Calculated properties

Task: estimate the r²SCAN result for an O atom (bonded to 1 In and 2 Zn; to 1 Ga and 2 Zn without the defect; 2.16 Å from the defect) at an O vacancy holding one H (charge -1; as H on metal; the missing O was bonded to 1 Ga and 3 Zn; nearest metals Ga at 1.8 Å, Zn at 2.0 Å, Zn at 2.0 Å, Zn at 2.6 Å and In at 3.3 Å) in amorphous InGaZnO_x (In/Ga/Zn molar ratio 1/3/6) (remark: not checked against measurements; a learned potential made the glass; it may ionize in a larger cell; metals trap two of the electrons, and in HSE06 such forms are almost never as stable as charge +1; without the cell's charged background, about 0.2 eV higher per unit of positive charge; with the core hole its sign may differ).
Answer: O 1s binding energy shift in the initial-state approximation, relative to the O mean in the pristine film -0.59 eV and initial-state O 1s core-level shift (CLS) from the same atom's binding energy in the pristine structure -0.25 eV

Task: estimate the r²SCAN result for Al–Ti co-doped polar o-phase Hf0.5Zr0.5O2 (Pca2_1) with Al on 6.25% and Ti on 3.12% of cation sites, compensated by vacancies on 1.56% of O sites (fully relaxed (zero stress), one Zr15Hf14Al2TiO63 SQS realization, single ferroelectric domain, Voigt axes 1 ∥ long lattice vector and 3 ∥ P counted from fluorite) (remark: not checked against measurements; uncertain, as one strain is very soft).
Answer: d33 piezoelectric coefficient -1.6 pm/V, d31 piezoelectric coefficient -8.6 pm/V, d32 piezoelectric coefficient -1.9 pm/V, d15 piezoelectric coefficient -8.0 pm/V and d24 piezoelectric coefficient 13.5 pm/V

Task: estimate the r²SCAN result for the N-H pair (N_O–H_i) in InGaZnO4 (P2/m) (cations ordered, O site, first shell of 2 Ga + 2 Zn with mean distance 2.03 Å, m_tot = 1 μB at q = +3 and 0 μB at q = +2, metastable (not lowest-energy) state at q = +2) (remark: one charge is never the lowest (negative U); the pair isn't bound at some charges; one charge would lose its carrier to a band; this method missed its lab check).
Answer: (3+/2+) CTL above the VBM -0.01 eV and (3+/2+) CTL below the CBM 1.80 eV

Q: What does HSE06 on r²SCAN geometries give for heavily B-doped 4H-SiC (P6_3mc) with 2.08% substitution on the C sublattice (1.0×10²¹ cm⁻³) (neutral dopants periodically arranged on quasi-cubic sites (4 Si neighbors, symmetry 3m), undoped lattice constants from r2SCAN, SOC omitted) (remark: not checked against measurements; another form is close in energy, and other methods may prefer it; unreliable, as the coarse k-mesh may polarize the carriers falsely; its carriers are neither clearly free nor bound)?
A: The CBM spin splitting (minority − majority) is 0.008 eV.

Q: What does HSE06 on r²SCAN geometries give for Ni_i in amorphous Zn2SiO4 (electron chemical potential at midgap) (remark: not checked against measurements; a learned potential made the glass)?
A: The stable charge state q is 2 e.

Q: What does optB86b-vdW on r²SCAN geometries give for Pd on the Ni site (Pd_Ni) in Ni2Si (Pnma) (lowest of the nonequivalent sites, elemental-reference or zero-vacancy-energy bounds for the rich limits, equilibrium with other compounds disregarded) (remark: not checked against measurements)?
A: The heat of solution of bulk palladium at the Ni-rich limit is 0.15 eV and the heat of solution of bulk palladium at the Si-rich limit is -0.65 eV.

Task: estimate the HSE06 ΔSCF on r²SCAN+rVV10 geometries result for a Si atom (in I3Si; bonded to 3 I, and to N of the surface) of the adsorbed product of the step N-H* + SiI4 → N-SiI3* + HI on β-Si3N4 (0001) with surface densities of 6.0 nm⁻² for NH2 and 6.0 nm⁻² for NH (coverage 0.67 × 10¹⁴ cm⁻²) (remark: not checked against measurements; the product may have lower forms).
Answer: Si 2p3/2 binding energy shift relative to Si bonded to 4 I in gas-phase SiI4 -2.13 eV

Task: estimate the RPBE result for a periodically ordered alloy containing 1 Ni_Cu per 16 Cu lattice sites in Cu (Fm-3m) (neutral Cu15Ni cell of space group Im-3m, uniaxial tension along [110], other stress components relaxed) (remark: not checked against measurements; earlier instabilities weren't tested).
Answer: ideal tensile strength (first maximum of the true stress) 4.75 GPa, engineering strain at the peak of the tensile stress–strain curve 7.5 % and Δσ_ideal/σ_ideal(pure host) 7.1 %

Q: What does rev-vdW-DF2 give for Ni(dmap)2 adsorbed on Al/Ni-terminated NiAl(110) precovered with 2.4 CH3 per nm² (1.64 nm² cell, dmap: 1-dimethylamino-2-propoxide)?
A: The net charge of the adsorbed species by Bader analysis is -0.83 e, the work-function difference between the surface with and without the adsorbate is -1.45 eV and the highest unscaled harmonic adsorbate frequency ω_max is 3077 1/cm.

Task: estimate the r²SCAN+rVV10 result for Pca2₁ HfO2 with 12.5% Y on cation sites, compensated by vacancies on 3.12% of O sites (-2% biaxially strained (001) film, disorder represented by a single Hf28Y4O62 SQS, concerted polarization flip along the tetragonal pathway) (remark: not checked against measurements).
Answer: transition-state energy for polarization switching, relative to the initial polar state 41.5 meV per formula unit, E_reversed − E_initial (dopants fixed in place) 38.1 meV per formula unit and Psp (half the switching charge along c) 40.8 μC cm⁻²

Task: estimate the HSE06 result for a near-interface O vacancy with incorporated F in the Al2O3/Ge(001) stack (located 0.4 Å into the amorphous Al2O3 film from interface 1, the upper (001) germanium surface) (remark: one site in one model; one charge is only metastable; includes a wider rearrangement of the stack; its depth differs with its charge; this method missed its lab check).
Answer: Fermi energy relative to the Ge VBM at which charge states -1 and -2 are equally stable 1.02 eV and Fermi energy relative to the Ge VBM at which charge states -1 and -3 are equally stable 0.89 eV

Q: What does RPBE give for oxygen at the Σ5 (210)[001] symmetric tilt grain boundary in fcc aluminum (0.89 nm² per solute atom) (remark: only its sign in r2SCAN was checked against measurements)?
A: The Rice-Wang change in cleavage work per impurity atom (negative when embrittling), impurity at its minimum-energy site on either cleaved surface is -0.41 eV.

Q: What does HISS give for P on Si's site with added H near the interface of SiO2 on Si(001) (model 3) (3.4 Å into the Si from interface 1) (remark: one site in one model; not checked against measurements)?
A: The ΔE_rxn for passivation (ref. molecular H2, EF at Si midgap, neg. = exothermic) is 0.60 eV.

Q: What does DD-r²SCAN give for C on O's site next to Ca on Al's site in alpha-Al2O3 (R-3c) (in its lowest form at each charge) (remark: the supercell may bias an open shell's anisotropy; not checked against measurements)?
A: The minimum eigenvalue of the elastic dipole tensor P(q = -1), electron chemical potential at the VBM (positive for a defect that expands the host) is 19.3 eV, the intermediate principal value of the elastic dipole tensor (positive = expansive) for charge state -1, Fermi level at the VBM is 32.2 eV and the largest principal value of the elastic dipole tensor in charge state -1 with the Fermi level at the VBM (positive for lattice expansion) is 41.1 eV.

Q: What does r²SCAN+rVV10 give for the reaction B(C2H5)3(g) + NH2* → NH(B(C2H5)2)* + C2H6(g) (exchange with a surface group; the two bonds swap partners) at a surface Al atom on otherwise clean AlN(10-10) (a neighbouring N bears H, 1.23 nm² cell)?
A: The TS bond length of the new B-N bond is 1.58 Å, the TS bond length of the new C-H bond is 1.37 Å, the saddle-point distance R(B···C) of the bond broken in the reaction is 1.93 Å, the saddle-point distance R(N···H) of the bond broken in the reaction is 1.36 Å and the imaginary wavenumber of the transition state (lower limit) is 1376 1/cm.

Task: estimate the r²SCAN+rVV10 result for the reaction AsH3(g) + Cl* → AsH2* + HCl(g) (exchange with a surface group; the molecule's H atom bonds to the surface group's Cl atom, and the rest of the molecule stays on the surface) at a surface In atom on otherwise clean InSb(110) (a neighbouring Sb bears H, 1.80 nm² cell).
Answer: net Bader charge of the reacting In atom at the saddle point 0.74 e, net Bader charge of the reacting Cl atom at the saddle point -0.55 e, net Bader charge of the reacting As atom at the saddle point 0.22 e and net Bader charge of the reacting H atom at the saddle point 0.18 e

Task: estimate the LC-ωPBE-D3(BJ)/SMD//B3LYP-D4 result for HF-mediated Si–N bond cleavage in the SiF3-N(SiH3)2 cluster model of SiN_x in water (2 added explicit waters, c(etchant) = 1 mol/L, along the associative path) (remark: this method missed its lab check; no saddle was found, so a constrained structure stands in for it).
Answer: ΔG(TS4) vs. separated reactants (Si–N cleavage, 25 °C) -5.2 kJ mol⁻¹

Task: estimate the r²SCAN result for Te on Si's site next to a vacancy of Si in diamond cubic Si (Fd-3m) (in its lowest form at each charge) (remark: the spin is unsure).
Answer: (+/0) CTL above the VBM 0.28 eV, d(ET − EV)/dp, +1/0 level 0 meV/GPa and pressure dependence of the (+1/0) level depth below EC, d(EC − ET)/dP -17 meV/GPa

Task: estimate the G0W0@ωB97X-D3(BJ)//ωB97X-D3(BJ) result for gaseous CHFI (name: fluoroiodomethyl radical) (remark: not checked against measurements).
Answer: binding energy of occupied level 7 counted down from the HOMO, degenerate levels counted once 16.3 eV, binding energy of occupied level 8 counted down from the HOMO, degenerate levels counted once 16.8 eV, binding energy of occupied level 9 counted down from the HOMO, degenerate levels counted once 17.3 eV, binding energy of occupied level 10 counted down from the HOMO, degenerate levels counted once 18.4 eV, binding energy of occupied level 11 counted down from the HOMO, degenerate levels counted once 20.9 eV and binding energy of occupied level 12 counted down from the HOMO, degenerate levels counted once 21.3 eV

Q: What does rev-vdW-DF2 give for an ordered monolayer of the alcohol C10H5F17O (R-OH → RO* + ½ H2, R = 1H,1H,2H,2H-perfluorodecyl) on clean ruthenium (0001) surface (2.27 molecules/nm², 1 per cell) (remark: not checked against measurements)?
A: The per-molecule reaction energy ΔEr (from the uncoated surface and gaseous reactant, ΔEr < 0 favorable) is -1.32 eV, the reaction energy per unit area relative to the uncoated surface and gas-phase molecules (negative = favorable) is -3.0 eV/nm² and the work function Φ of the uncoated substrate is 5.34 eV.

Q: What does RPBE on r²SCAN+rVV10 geometries give for a shorted capacitor of wurtzite Al0.86B0.14N (0001) between Ta(111) electrodes (8 cation planes thick, ordered alloy with zigzag chains of the rarer cation, bcc Ta strained to fit the film, single domain) (remark: the same calculation in r2SCAN+rVV10 missed its lab check; an electrode reconstructed; an interface reacted; includes any change in the interface's bonding)?
A: The change in electron Schottky barrier height on polarization reversal (P away from minus toward the electrode) is 0.34 eV.

Task: estimate the ωB97M-V//r²SCAN+rVV10 result for the reaction O-H* + O-V(NMe2)3* → (O)2V(NMe2)2* + HNMe2 (later ligand exchange; following O-H* + V(NMe2)4 → O-V(NMe2)3* + HNMe2; the grafted V is bonded to one O of the surface) on OH-terminated amorphous SiO2 (4.1 OH/nm²) (A = 1.45 nm² per surface cell) (remark: r2SCAN+rVV10 missed its lab check on barriers; a higher saddle may lie on the way; one patch of a glass that a learned potential made).
Answer: activation energy barrier (Ea) 0.62 eV, reverse reaction barrier relative to the adsorbed product state 0.67 eV and effective energy barrier including the desorption step (largest climb from any state to any later state) 0.70 eV

Q: What does r²SCAN with half a core hole give for an O atom (neighbours Ga at 1.90 Å (which has 4 O), Ga at 1.96 Å (6 O), In at 2.08 Å (5 O)) in amorphous indium gallium oxide with an atomic In:Ga ratio of 3:1 (no defects, quench #7, broadening = 1 eV, energy calibrated to expt. ZnO peak) (remark: not checked against measurements; a learned potential made the glass)?
A: The O K-edge XAS peak cross-section (1st of 2 peaks) is 0.75 Mb and the O K-edge XANES peak height (absolute cross section, 2nd of 2 peaks) is 1.69 Mb.

Task: estimate the HSE06 on r²SCAN geometries result for an O atom (bonded to 4 Zn; 3.04 Å from the defect) at an O vacancy holding two H (charge 0; as two H on metals; the missing O was bonded to 1 In and 3 Zn; nearest metals In at 2.0 Å, Zn at 2.1 Å, Zn at 2.1 Å, Zn at 2.3 Å and In at 3.3 Å) in amorphous indium zinc oxide with an atomic In:Zn ratio of 1:3 (remark: such values missed their lab check; a learned potential made the glass).
Answer: nuclear quadrupole coupling constant C_Q of ¹⁷O 2.37 MHz